Neutral interstitial B in tantalum vanadium nitride (Ta₄VN₅) (space group P-6m2) (40-atom cell) was studied in r²SCAN+D3(BJ), where its DOS near EF (about ±0.4 eV) equals 0.179 states/eV per atom.
scandium palladium silicide (Sc₆PdSi₂) (space group P-62m) was studied in SevenNet-l3i5 (machine-learned potential), where its atomic volume equals 20.6 A^3/atom.
Within r2SCAN, a neutral H interstitial in SrAgO2 (space group P4/mmm) (32-atom cell) is found to have a DOS near EF (about ±0.4 eV) of 0.121 states/eV per atom.
The (001) surface of CaZnO2 (space group Pnma) (5.3 Å film) was studied in r²SCAN+D3(BJ)-ATM, where its ionization potential equals 5.88 eV.
Within r2SCAN, Ag₂GeHgS₂Te₂ (space group C2) (remark: doubtful) is found to have a hole conductivity effective mass (directional harmonic mean) of 0.195 m0.
A (0001) slab of strontium manganese nitride (Sr₃MnN₃) (space group P6₃/m) (7.8 Å film) was studied in vdW-DF, where its calculated band gap equals 0.00 eV.
A substitutional Mn impurity at the Si site in orthorhombic BeN₂Si (1 in 8) was studied in PBEsol+SOC, where its total magnetization of the cell equals 2.998 Bohr magnetons, its maximum atom-resolved spin moment equals 2.561 Bohr magnetons and its highest atom-resolved orbital moment mL in absolute value equals 0.030 Bohr magnetons.
Within r2SCAN, Ni substituting for Pd (site 2 of 4) in LaY2Pd9 (space group P4/mmm) (1 in 18) is found to have a substitution energy of 1.17 eV.
The (100) surface of KSrBr3 (space group Cmcm) (8.8 Å film) was studied in vdW-DF-C09 (remark: doubtful: it includes the strain energy of another functional's geometry), where its γ_surf equals 0.43 J/m^2.
Within rVV10, Sn substituting for S in cinnabar (HgS) (space group P3221) (1 in 12) is found to have a substitution energy of 1.46 eV.
the Hf-Au-In compound HfAuIn (space group I4/mmm) was studied in PBEsol, where its bulk modulus B equals 102 GPa.
Within vdW-DF-C09, a (1 1 0) slab of Cr-Rh compound CrRh₂ (space group I4/mmm) (9.4 Å film) is found to have an E_vac − EF of 4.68 eV.
Within HSE06, the (110) surface of NbW2Mo (space group F-43m) (4.5 Å film) (remark: doubtful: it includes the strain energy of another functional's geometry) is found to have a γ_surf of 3.22 J/m^2.
The (10-10) surface of Rb2AgCoCl6 (space group P-3m1) (11.8 Å film) was studied in HSE06, where its E_vac − E_CBM equals 3.33 eV.
Within PBEsol, TaNb2Mo9 (space group Immm) is found to have a DOS near EF (about ±0.4 eV) of 0.516 states/eV per atom, a G_Hill of 113.8 GPa, an isotropic Young's modulus in the Voigt–Reuss–Hill (VRH) scheme of 297.9 GPa, a maximum zone-centre vibrational frequency of the computational cell of 260.7 cm⁻¹, a mixing energy relative to NbMo₃ and TaMo₃ in the Fm-3m structure of -0.256 meV per atom and a Hill-averaged Poisson ratio of 0.309.
Within r2SCAN, ordered HfZrMo₀.₂₅W₀.₇₅Ir (space group P-43m) is found to have an atomic volume of 17.8 A^3/atom.